Computed values

three-coordinate F in the HfO2 layer of a HfO2 (3 nm)/SiO2 (1.6 nm) gate stack with an interface dipole of +0.2 V by VASP (PBEsol, Makov-Payne) => binding energy E_bind 0.000 eV, log10 V_t shift (mV) -0.388, log₁₀[J_g/(A/cm²)] -5.00, base-10 logarithm of the telegraph noise in µV 2.23